Computed values

1. Cr2 La2 O7 Sr1 (space group I4/mmm): PBE+U largest spin moment on one atom 2.850 μB